Calculated properties

Task: estimate the r2SCAN meta-GGA result for a substitutional Pt impurity at the Sn site ($\mathrm{Pt_{Sn}}$) in rutile O$_2$Sn in P4$_2$/mnm, no. 136 (remark: the spin is unsure).
Answer: unpaired electrons (charge +1) 1 and unpaired electrons (charge 0) 0.0

Q: What does PBEsol ΔSCF on r²SCAN geometries give for a substitutional Be impurity at the C site ($\mathrm{Be_{C}}$) in 4H-CSi (4H polytype, charge +4, on the C site with 4 Si at 1.89 Å, atom: C with 1 Be at 1.83 Å and 4 Si at 1.86 to 2.00 Å, 1.8 Å from the defect) (remark: such values missed their lab check)?
A: The core-level C 1s binding-energy shift (relative to the same site in the perfect crystal) is 2.35 eV and the core-level C 1s binding-energy shift (relative to the mean over C's sites in the perfect crystal) is 2.33 eV.

Task: estimate the HSE06 hybrid DFT result for interstitial-type H defect near the interface of an orthorhombic Hf$_{0.5}$Zr$_{0.5}$O$_2$(100) layer on non-crystalline Al$_2$O$_3$ (o-Hf$_{0.5}$Zr$_{0.5}$O$_2$, d = 0.2 Å from interface 2, coordinated by 1 O for q = +1 and by 1 Al for q = -1) (remark: one site in one model; its depth differs with its charge; this method missed its lab check).
Answer: transition level above valence band of orthorhombic Hf0.5Zr0.5O2 (+1/-1) 3.77 eV, transition level below conduction band of orthorhombic Hf0.5Zr0.5O2 (+1/-1) 1.79 eV, transition level above valence band of amorphous Al2O3 (+1/-1) 3.29 eV and transition level below conduction band of amorphous Al2O3 (+1/-1) 2.14 eV

Task: estimate the HSE06 on r²SCAN geometries result for an O atom (bonded to 2 Ga and 2 Zn at 1.84 to 2.11 Å) in a-Ga-Zn-O (cation ratio Ga:Zn = 5:1) (quenched, defect-free, sample ID 8) (remark: such values missed their lab check; a learned potential made the glass).
Answer: quadrupole coupling C_Q of ¹⁷O 2.58 MHz

Task: estimate the RPBE//r²SCAN+rVV10 result for the reaction H* → H(g) (desorption of a radical) at a surface In atom on otherwise bare InSb(110) (with a bare neighbouring Sb atom, 1.80 nm² surface cell) (remark: not checked against measurements).
Answer: desorption energy 1.37 eV

Task: estimate the harmonic transition-state theory on r²SCAN+rVV10//rev-vdW-DF2 result for the reaction SiClCH3* → CH3* + SiCl* on Co/Si-terminated CoSi2(110) (remark: the same calculation in rev-vdW-DF2 missed its lab check on barriers).
Answer: log10 of the forward rate constant in s⁻¹ (200 °C) 2.0, log10 of the forward rate constant in s⁻¹ (300 °C) 3.8, log10 of the forward rate constant in s⁻¹ (400 °C) 5.0 and log10 of the backward rate constant in s⁻¹ (300 °C, per site at unit coverages) 1.1

Q: What does r²SCAN molecular dynamics give for the recoil ejection of Ru from the surface of initially clean Ru(0001) surface with O at a coverage of 5.3 × 10¹⁴ cm⁻² (outward normal kick of 11.19 eV, Ru site with 9 Ru-Ru and 2 Ru-O bonds to the surface, 1.21 Å down from the uppermost atom, 0.76 nm² surface cell at 0 K, one trajectory)?
A: The force pulling the Ru back (at 111.2 fs) is 2.44 eV/Å, the force pulling the Ru back (at 144.2 fs) is 0.98 eV/Å and the force pulling the Ru back (at 186.2 fs) is 0.38 eV/Å.

Q: What does r²SCAN with a full core hole give for an O atom (neighbours Zn at 1.92 Å (which has 4 O), Zn at 2.02 Å (4 O), In at 2.16 Å (5 O), Zn at 2.16 Å (4 O); 2.25 Å from the defect) at an O vacancy (charge 0; the missing O was bonded to 3 In and 1 Zn; nearest metals In at 1.9 Å, Zn at 2.3 Å, In at 2.4 Å, In at 2.5 Å and Zn at 2.8 Å) in amorphous In-Ga-Zn-O (In:Ga:Zn = 2:1:3) (1 eV smearing, energy calibration from the experimental ZnO peak position) (remark: such values missed their lab check; a learned potential made the glass; it may ionize in a larger cell)?
A: The onset of the O K-edge absorption (where the cross-section reaches 0.25 Mb) is 531.66 eV, the centroid of the O K-edge absorption (over 528 to 548 eV) is 538.34 eV, the peak energy of the O K-edge absorption (1st of 3 peaks) is 533.4 eV, the peak energy of the O K-edge absorption (2nd of 3 peaks) is 535.0 eV and the peak energy of the O K-edge absorption (3rd of 3 peaks) is 537.3 eV.

Q: What does DFT (PBEsol) give for the band of the scissor of NH2 bonded to Hf (mixed with the scissor of NH2 bonded to Hf and Si; 2 modes per cell) at the reacting site after the step N-HfCl2(NH2)* + NH3 → N-HfCl(NH2)2* + HCl (earlier: HfCl4 binds at N-H and loses Cl as HCl, then NH3 replaces the grafted group's Cl with NH2, releasing HCl) on β-Si$_3$N$_4$(0001) covered with NH$_2$ (6.0 nm⁻²) and NH (6.0 nm⁻²) (1.5 nm² surface cell) (remark: such values missed their lab check in r2SCAN+rVV10; the product may have lower forms)?
A: The harmonic wavenumber (intensity-weighted mean) is 1467 cm-1.

Q: What does r2SCAN meta-GGA give for Ge (Fd-3m) with V on 1.56% of the Ge sites (6.8×10²⁰ cm⁻³) (periodic array of neutral dopants, at the undoped r2SCAN lattice, no spin-orbit coupling, conduction band edge taken at L) (remark: not checked against measurements)?
A: The Fermi level below the valence band edge is 0.225 eV and the Fermi level below the conduction band edge is 0.869 eV.

Q: What does rev-vdW-DF2 give for an ordered monolayer of C6H6O (R-OH → RO* + H*, R = phenyl, H* on a surface anion) on adsorbate-free monoclinic ZrO$_2$(001) surface (1-molecule cell, 3.73 molecules/nm²)?
A: The mean number of bonds to the surface is 2 per molecule and the mean bond length from the molecule's O to the surface's Zr is 2.21 Å.

Task: estimate the r2SCAN meta-GGA result for an O atom (bonded to 2 Ga and 2 Zn; 3.16 Å from the defect) at an O vacancy holding one H (charge +1; as H on metal; the missing O was bonded to 1 In, 1 Ga and 2 Zn; nearest metals Zn at 1.9 Å, Zn at 2.0 Å, Ga at 2.4 Å, In at 2.4 Å and Zn at 2.9 Å) in amorphous In-Ga-Zn-O (In:Ga:Zn = 1:3:6) (remark: not checked against measurements; a learned potential made the glass; without the cell's charged background, about 0.2 eV higher per unit of positive charge; with the core hole its sign may differ).
Answer: initial-state O 1s binding-energy shift (relative to its element's mean in the defect-free film) 0.54 eV and initial-state O 1s binding-energy shift (relative to the same atom without the defect) 0.05 eV

Task: estimate the r²SCAN ΔSCF on HSE06 geometries result for an O atom (bonded to 3 Al at 1.74 to 1.85 Å; 2.4 Å from the defect's centre; 3.0 Å into the amorphous Al2O3 from the interface) at an O vacancy (charge 0; 2.0 Å into the amorphous Al2O3 from the interface) in a stack of amorphous ZrO2 on amorphous Al2O3 (remark: atoms' shifts narrowly missed their lab check; one small model of the interface; includes this model's interface dipole).
Answer: core-level O 1s binding-energy shift (relative to the mean line inside the amorphous ZrO2 without the defect) 0.88 eV

Q: What does LAK on r²SCAN geometries give for an O atom (neighbours Ga at 1.83 Å (which has 4 O), Ga at 1.84 Å (4 O), In at 2.16 Å (4 O); 3.11 Å from the defect) at an O vacancy holding one H (charge 0; as H on metal; the missing O was bonded to 1 In and 2 Ga; nearest metals Ga at 1.7 Å, In at 2.1 Å, Ga at 2.4 Å, In at 3.0 Å and Ga at 3.6 Å) in a-In-Ga-O (cation ratio In:Ga = 1:2) (remark: not checked against measurements; a learned potential made the glass; it may ionize in a larger cell; this form is never the stable one in HSE06)?
A: The isotropic ¹⁷O hyperfine coupling is -55.8 MHz, the principal ¹⁷O hyperfine value (smallest in size) is -49.1 MHz, the principal ¹⁷O hyperfine value (middle in size) is -49.3 MHz and the principal ¹⁷O hyperfine value (largest in size) is -68.9 MHz.

Q: What does rev-vdW-DF2 give for Cu(CF3C(O)CC(CF3)O)(vtms) adsorbed on Al/Cu-terminated η2-CuAl(001) (axes b < c < a) (vtms: vinyltrimethylsilane, SiC5H12)?
A: The shortest bond from adsorbate Cu to surface Al is 2.46 Å, the shortest bond from adsorbate Cu to surface Cu is 2.50 Å, the shortest bond from adsorbate C to surface Al is 2.06 Å, the shortest bond from adsorbate O to surface Al is 1.79 Å, the longest Cu-C bond length within the adsorbate is 2.36 Å and the longest C-C bond length within the adsorbate is 1.56 Å.

Q: What does ωB97M-V/C-PCM//B3LYP-D4 give for the aqueous-phase scission of the Si–Si bond in Si(OH)$_3$-Si(OH)$_3$ (a molecular model of silicon) by HF (3 additional explicit H₂O, etchant at 1 mol L⁻¹, associative reaction path) (remark: this method missed its lab check)?
A: The Gibbs energy of the product complex relative to the separated reactants (25 °C) is -138.4 kJ/mol.

Task: estimate the ωB97M-V/SMD//B3LYP-D4 with 12 explicit outer waters and a learned potential's vibrations result for the aqueous conversion of [Pt(C2H6NO)(OH)3(H2O)] (octahedral, singlet, ligand bound by 1 alcohol O and 1 amine N) to [Pt(C2H7NO)(OH)4(H2O)] (octahedral, singlet, ligand bound by 1 amine N, protonated at alcohol O) (balanced by liquid water; ligand, in any protonation state: ethanolamine) (remark: not checked against measurements; unsure by about 10 kJ/mol).
Answer: standard Gibbs energy change at 25 °C 9.0 kJ/mol

Q: What does r2SCAN meta-GGA give for an In atom (with a share of the trapped electrons; neighbours O at 2.11, 2.18, 2.22 and 2.47 Å; nearest metal Ga at 2.68 Å; 3.66 Å from the defect) at interstitial H (charge -1; as a hydroxyl; nearest metals Ga at 2.2 Å, Ga at 2.3 Å, Ga at 2.3 Å, Ga at 2.6 Å and Ga at 2.7 Å) in a-In-Ga-O (cation ratio In:Ga = 1:5) (remark: not checked against measurements; a learned potential made the glass; metals trap two of the electrons, and in HSE06 such forms are almost never as stable as charge +1; includes a lasting rearrangement of the glass; without the cell's charged background, about 0.2 eV higher per unit of positive charge; with the core hole its sign may differ)?
A: The initial-state In 1s binding-energy shift (relative to its element's mean in the defect-free film) is 0.05 eV and the initial-state In 1s binding-energy shift (relative to the same atom without the defect) is 0.42 eV.

Task: estimate the HSE06 ΔSCF on r²SCAN+rVV10 geometries result for a surface N atom (bonded to 2 H and Si, and to Hf of the adsorbate; level with the adsorbate-free surface's top heavy atom; one of 2 alike) beside intact adsorbed HfCl4 on non-crystalline Si$_2$N$_2$O with 1.7 NH$_2$, 3.4 OH and 3.4 NH terminations per nm² (adsorbed at a surface density of 0.85 × 10¹⁴ per cm²) (remark: its lab check passed, but had no case like this; one small patch, and a learned potential made the glass; the surface is metastable, as it has a lower form).
Answer: core-level N 1s binding energy (from the vacuum level of the adsorbate-free surface, calibrated to one measured line) 404.47 eV and core-level N 1s binding-energy shift (relative to the substrate's own line) 2.20 eV

Q: What does r²SCAN+rVV10 with HSE06 band edges give for interstitial Pt in α-As2Te3 in C2/m (with the pure elements as reservoirs) (remark: a lower state may be missing; not checked against measurements)?
A: The formation energy with Fermi level in mid gap is 0.30 eV and the most stable charge with Fermi level in mid gap is 0.00 e.

Task: estimate the DD-PBE0 on HSE06 geometries result for the Be-Al pair ($\mathrm{Be_{Ga}}$–$\mathrm{Al_{Ga}}$) in β-Ga$_2$O$_3$ in C2/m, no. 12 (charge +1, spin 1, on the Ga site with 4 O at a mean 1.84 Å and the Ga site with 6 O at a mean 2.00 Å, about C1 symmetry, nucleus: Al with 6 O at 1.89 to 2.00 Å, part of the defect, 4.58 Å from the atom with the most spin).
Answer: quadrupole coupling eQVzz/h of ²⁷Al 2.36 MHz and net spin on the atom (in its Voronoi cell) 0.000 electrons

Q: What does optB86b-vdW on r²SCAN geometries give for vacancy-mediated Mg diffusion in NTa$_2$ in P$\bar{3}$1m, no. 162 (substitutional on the Ta site, paired with V_Ta) (remark: the same calculation in r2SCAN missed its lab check)?
A: The activation energy of diffusion at a fixed vacancy concentration is 3.68 eV.

Task: estimate the BEEF-vdW on rev-vdW-DF2 geometries result for an ordered monolayer of the phosphonic acid C11H25O3P (R-PO(OH)2 → RPO3H* + H*, R = undecyl, H* on a surface anion) on bare AlN(10-10) (2.59 molecules per nm², 2 per cell) (remark: this kind of calculation missed its lab check; such changes were mostly too negative; protons moved, so the layer isn't quite the equation's product).
Answer: change in work function on coating (the step in the vacuum level, with no band bending) 1.80 eV

Q: What does PBEsol on r²SCAN+rVV10 geometries give for a shorted capacitor of wurtzite Al0.67Sc0.33N (0001) between Ti-ended TiN(111) electrodes (8 cation planes thick, ordered alloy with zigzag chains of the rarer cation, rock-salt TiN strained to fit the film, abrupt single-domain model, with Al in place of all the outermost cations at its top interface, at the top electrode) (remark: the same calculation in r2SCAN+rVV10 missed its lab check; the electrode is strained by up to 5.6%; includes any change in the interface's bonding)?
A: The change in the electron barrier on polarization switching (pointing away from the electrode minus toward it) is -0.89 eV.